Simulation summary

Within r²SCAN + transition-state theory with a kT/h prefactor, an O vacancy near the o-HfO₂(100)/a-SiO₂ interface (5.0 Å into the amorphous SiO2 from interface 1, total charge 0, reaction: Si-Si + H2O → Si-OH + H-Si) (remark: one path at one site in one model; may include a change elsewhere in the stack; the products have a lower arrangement; not checked against measurements) is found to have a log10 of the zero-point-corrected reverse rate per second (at 125 °C) of -19.2 and a log10 of the zero-point-corrected reverse rate per second (at 400 °C) of -5.9.

Al(Hf) substitutional point defect at the 180° domain wall with (010) wall plane in FE orthorhombic Pca2_1 HfO₂ (tetragonal pattern retained, polar layers in registry, -2% biaxial strain perpendicular to the polar axis, charge state -1, defect at fractional (0, 0, 0) of the non-polar parent, 52 Å² of wall area per defect) was studied in HSE06 on r²SCAN+rVV10 geometries (remark: not checked against measurements; the wall slides freely from some places; the wall is held partway through a step, so it depends on the defects' spacing; uncorrected for its images' field, which can attract the wall), where its binding energy to the wall (positive if they attract) equals 0.267 eV.

Within ωB97X-D3(BJ), the transition state of the gas-phase ligand exchange MoO2I2 + TiCl4 → MoO2ClI + TiCl3I (singlet path, step 1 of 2) is found to have a magnitude of the imaginary frequency of 25 cm-1 and a total Hirshfeld charge on the first reactant's atoms of 0.09 e.

Within HSE06//r²SCAN+rVV10, initially bare GaAs(110), after adsorbing 4.4 F per nm² (1.35 nm² cell) (remark: a rebuilt layer, which a real surface needn't reach; r2SCAN+rVV10 missed its lab check on level shifts) is found to have a shift of the vacuum level from the unmodified surface (against the potential deep in the slab) of 0.96 eV.

Within TASK on r²SCAN geometries, Zn₂SnO₄ (P₄₁₂₂) with 12.5% Al substitution for Zn (3.1×10²¹ cm⁻³) (neutral dopant in a periodic supercell, site coordinated by 6 O, undoped r2SCAN lattice parameters, without SOC) (remark: not checked against measurements) is found to have a shift of the conduction band edge on doping (aligned at the host's cores) of -0.252 eV, a spectral weight kept by the conduction band edge of 99 % and a share of the conduction band edge on Al of 1.7 %.

Within HISS, a complex of an interstitial hydrogen atom and silicon on the hafnium site in monoclinic hafnium(IV) oxide [P2₁/c] (net magnetization 0 μB (q = +1), 1 μB (q = 0)) (remark: one charge is never the lowest (negative U)) is found to have a mass-weighted displacement ΔQ between the charge states (+1/0) of 5.42 amu^½ Å and a largest displacement of an atom between the charge states (+1/0) of 0.61 Å.

The band of the free N-H stretch of hydrogen-bonded NH2 bonded to Mo (one mode per cell) at the reacting site after the step O-MoOCl3* + NH3 → O-MoOCl2(NH2)* + HCl (earlier: MoOCl4 binds at O-H and loses Cl as HCl) on α-cristobalite SiO₂(101) surface with 4.9 single silanol groups per nm² (1.6 nm² per periodic cell) was studied in rev-vdW-DF2 (remark: not checked against measurements; the product may have lower forms), where its infrared intensity (per cell, field normal to the surface) equals 21 km/mol.

Within G0W0@ωB97X-D3(BJ)//ωB97X-D3(BJ), gaseous NiClBr (name: bromochloronickel) (remark: not checked against measurements) is found to have a binding energy of occupied level 7 (counted from the highest, with levels of like energy grouped) of 12.4 eV, a binding energy of occupied level 8 (counted from the highest, with levels of like energy grouped) of 12.8 eV, a binding energy of occupied level 9 (counted from the highest, with levels of like energy grouped) of 13.3 eV, a binding energy of occupied level 10 (counted from the highest, with levels of like energy grouped) of 14.6 eV, a binding energy of occupied level 11 (counted from the highest, with levels of like energy grouped) of 15.0 eV and a binding energy of occupied level 12 (counted from the highest, with levels of like energy grouped) of 15.8 eV.